Calculated properties

formula, functional, calculated smallest direct gap [eV]
defect stannite ZnGa₂S₄, DFT (PBEsol), 1.970